compound	symmetry	case	method	remark	result
non-crystalline In–Ga–Zn oxide with [In]:[Ga]:[Zn] = 5:1:3	-	O atom (of a hydroxyl; neighbours Zn at 2.04 Å (which has 4 O), Zn at 2.04 Å (4 O), In at 2.26 Å (6 O); H at 0.978 Å; 0.98 Å from the defect) at interstitial H (charge -1; as a hydroxyl; nearest metals Zn at 2.6 Å, In at 2.6 Å, Ga at 2.6 Å, Zn at 2.6 Å and Ga at 2.7 Å)	HSE06 ΔSCF on r2SCAN geometries	a learned potential made the glass; it may ionize in a larger cell; metals trap two of the electrons, and in HSE06 such forms are almost never as stable as charge +1; includes a lasting rearrangement of the glass; without the cell's charged background, about 0.2 eV higher per unit of positive charge	O 1s chemical shift in binding energy, referenced to the average of all O sites in the defect-free film 1.07 eV
monoclinic Hf₀.₇₅Zr₀.₂₅O₂ (P21/c) alloyed with Ge at 6.25% of the metal sites	-	fully relaxed Hf₂₃Zr₇Ge₂O₆₄ supercell, one special quasi-random structure	r2SCAN+rVV10	not checked against measurements	energy above the polar orthorhombic phase (Pca2_1) -36.7 meV per formula unit
(0001) surface of β-Si₃N₄ covered by 6.0 NH₂ and 6.0 NH per nm²	-	reaction N-SiHCl2* + NH2 → N-SiHCl(NH2)* + Cl (ligand's substitution by a radical; following N-H* + SiHCl3 → N-SiHCl2* + HCl; the grafted Si is bonded to one NH of the surface), periodic surface cell, 1.50 nm²	rev-vdW-DF2//r2SCAN+rVV10	not checked against measurements; a barrierless path may exist; a higher saddle may lie on the way; a lower path may exist	transition state energy with respect to the isolated reactants -0.02 eV; reverse reaction barrier relative to the adsorbed product state 1.30 eV; energetic span of the reaction path, desorption included (largest rise from any state to a later one) 1.43 eV
Si–N bond hydrolysis of the Si₃N₄ cluster model Si(NH₂)₃–N(SiH₃)₂ in water, assisted by CH₃COOH	-	associative pathway, 3 additional explicit waters, etchant concentration 1 mol/L	r2SCAN-D4/SMD//B3LYP-D4	this method missed its lab check; in ωB97M-V/SMD it lies below a neighboring minimum, so is no barrier from that side	ΔG of TS2 vs. separated reactants (H transfer, 25 °C) -16.7 kJ mol⁻¹
Ge(100)-(2×1)-H with singly H-terminated dimer atoms	-	reaction Ge-H* + SiH2(NEt2)2 → Ge-SiH2(NEt2)* + HNEt2 (ligand exchange on a hydrogen-ended surface), periodic surface cell, 1.28 nm²	RPBE//r2SCAN+rVV10	not checked against measurements	adsorption energy before reaction (negative if bound) 0.57 eV; reaction energy ΔE, separated reactants → separated products 0.09 eV; reaction energy from separated reactants to adsorbed products, before desorption 0.47 eV; desorption energy of the gaseous product -0.38 eV
IrSi	Pnma	interstitial I, most stable site, I takes a site of Si and pushes that atom out, I next to 6 Ir and 3 Si, host Si displaced off the lattice sites	r2SCAN	-	lowest of the three local vibrational mode energies of I (host atoms fixed) 20 meV; intermediate ħω of the three localized I modes in a rigid host lattice 23 meV; highest I vibrational frequency ħω in the rigid-lattice approximation 24 meV
ferroelectric orthorhombic HfO₂	-	La_Hf–Si_Hf pair, charge 0, spin 1/2, about C1 symmetry, nucleus: Hf with 7 O at 2.05 to 2.23 Å, 2.23 Å from the atom with the most spin	r2SCAN on HSE06 geometries	a lower, rearranged state exists; the electron may be partly the host's own; the isotropic part lacks core polarization	¹⁷⁷Hf isotropic hyperfine parameter a_iso -16.1 MHz; dipolar ¹⁷⁷Hf hyperfine coupling constant T (A∥ = a_iso + 2T) -0.59 MHz
the reaction SiH2I2* → SiH2I* + I* on Ru/Si-terminated CsCl-type RuSi(110) precovered with 6.2 CO per nm²	-	0.97 nm² cell	RPBE//rev-vdW-DF2	the saddle has no imaginary mode on a rigid slab	ETS − E(separately adsorbed products) 2.21 eV; transition-state energy referenced to the vapor-phase reactant 2.00 eV
reaction Rh(CH2CHCH2)(CO)* → Rh(CH2CHCH2)* + CO* on Si-terminated MnP-type RhSi(011) (axes b < a < c) precovered with 6.3 Cl per nm²	-	cell cross-section 1.58 nm^2	RPBE//rev-vdW-DF2	the barrier may be far too high, as the path may not begin at the reactant's lowest pose	forward barrier Ea,fwd, referenced to the adsorbed reactant 0.98 eV; ETS − E(separately adsorbed products) 1.21 eV
polar orthorhombic Hf₀.₅Zr₀.₅O₂ (space group 29) with cation-site Na at 6.25% and compensating O vacancies on 4.69% of the O sublattice	-	zero stress, single Hf₁₅Zr₁₅Na₂O₆₁ SQS, single domain, axis 1 ∥ long axis, axis 3 ∥ P (fluorite reference)	HSE06	not checked against measurements	piezoelectric tensor component d33 -0.2 pm/V; piezoelectric tensor component d31 8.1 pm/V; piezoelectric tensor component d32 -7.2 pm/V; piezoelectric tensor component d15 7.1 pm/V; piezoelectric tensor component d24 12.4 pm/V; effective piezoelectric coefficient d33,f of a clamped film along c -0.71 pm/V
AlN	-	Nᵢ–Nᵢ pair, +1 charge state, S = 1/2, symmetry close to C1	HSE06	-	total spin population on the Al atoms 0.07 electrons; total spin population on the N atoms 0.93 electrons
ordered GeSe₀.₇₅S₀.₂₅	No. 2	point defect Ta_Ge, ordered-alloy host, defect on the 2i Wyckoff position with 1 S and 2 Se neighbours (mean distance 2.53 Å), growth extreme that favours the defect, μ_Ta − μ_Ta(elemental) = -2.44 eV, μ_Ge − μ_Ge(elemental) = 0 eV	r2SCAN+rVV10 with HSE06 band edges	not checked against measurements	E_form (EF at midgap) 3.18 eV
amorphous SiBCN with 8% H (modelled as Si28B24N54C8H10)	-	reaction B-C + CH3OH → B-OCH3 + H-C of one molecule with one B-C bond, at one 1.65 Å bond picked for a low transition state, with the attacked B bonded to 2 N and 1 C, and the leaving C to 3 B and 1 Si at angles of 103°, 113° and 117° to the bond	r2SCAN on r2SCAN+rVV10 geometries	not checked against measurements; the glass is a bond-switching model; this glass's gap and easiest reactions may be those of defects	relative energy ΔE of the reactant complex (free gas + empty glass = 0) -0.28 eV
pristine RuAl(110)	-	ordered monolayer of the thiol C12H26S (R-SH → RS* + ½ H2, R = dodecyl), coverage 5.32 molecules nm⁻², 2 per surface cell	BEEF-vdW on rev-vdW-DF2 geometries	this kind of calculation missed its lab check; r2SCAN+rVV10's magnetism here may be an artefact; such changes were mostly too negative	coating-induced work function change -1.31 eV
reaction CH₂NH* → CH₂* + NH* on Al-terminated D0₂₃-ZrAl₃(110)	-	-	RPBE//rev-vdW-DF2	not checked against measurements	reaction energy for separately adsorbed reactants and products -1.30 eV
clean Si₀.₇₅Ge₀.₂₅(001)-(2×1) surface	-	band of the Si-H stretch of SiH2 bonded to two Si (2 modes per cell) at the reacting site after the step Si2H6(g) → Si2H5* + H* (at the two atoms of one dimer (bare Si and bare Si)), supercell cross-section 2.4 nm²	r2SCAN+rVV10	not checked against measurements; the product may have lower forms	out-of-plane IR intensity per cell 12 km/mol